Within r2SCAN, an O vacancy with added NH near the interface of Al2O3 on cation-terminated In0.5Ga0.5As(001) (0.1 Å into the In0.5Ga0.5As from interface 1, the upper cation-terminated (001) face of In0.5Ga0.5As against Al2O3) (remark: one site in one model; this method missed its lab check) is found to have a N–H interatomic distance, q = 0 of 1.022 Å, a ν̃_harm(N-H), charge state 0 of 3383 1/cm, an anharmonic N–H stretching frequency, charge state 0 of 3220 1/cm, a harmonic N–deuterium stretch wavenumber, q = 0 of 2472 1/cm and a ν_anh(N-D), charge 0 of 2385 1/cm.
Within r2SCAN, the V_Ga-H complex near the interface of coherently strained Al₀.₂₅Ga₀.₇₅N on GaN(0001) (4.2 Å into the Al0.25Ga0.75N from interface 1, the Ga face, (0001), of GaN against Al0.25Ga0.75N) (remark: one site in one model; this method missed its lab check) is found to have a N–H interatomic distance, q = -1 of 1.029 Å, a ν̃_harm(N-H), charge state -1 of 3301 1/cm, an anharmonic N–H stretching frequency, charge state -1 of 3128 1/cm, a harmonic N–deuterium stretch wavenumber, q = -1 of 2412 1/cm and a ν_anh(N-D), charge -1 of 2319 1/cm.